DFT results

the reaction Ni(EtCp)2(g) + 28 H2O(g) → Ni(s) + 14 CO2(g) + 37 H2(g) was studied in rev-vdW-DF2 (remark: this method missed its lab check, putting depositions too far uphill), where its ZPE-uncorrected reaction energy (electronic energies only) equals 12.64 eV, its Gibbs free energy of reaction at 200 °C and 1 bar partial pressure of each gas equals -4.90 eV, its Gibbs free energy of reaction at 300 °C and 1 bar partial pressure of each gas equals -7.19 eV and its Gibbs free energy of reaction at 400 °C and 1 bar partial pressure of each gas equals -9.58 eV.

the reaction Cu(hfac)2(g) + 2 Al(CH3)3(g) → Cu(s) + 2 Al(hfac)(CH3)2(g) + 2 CH3(g) (hfac: hexafluoroacetylacetonate) was studied in optB88-vdW//rev-vdW-DF2 (remark: this method missed its lab check, putting depositions too far uphill), where its ZPE-uncorrected reaction energy (electronic energies only) equals -1.43 eV, its Gibbs free energy of reaction at 200 °C and 1 bar partial pressure of each gas equals -2.11 eV, its Gibbs free energy of reaction at 300 °C and 1 bar partial pressure of each gas equals -2.23 eV and its Gibbs free energy of reaction at 400 °C and 1 bar partial pressure of each gas equals -2.35 eV.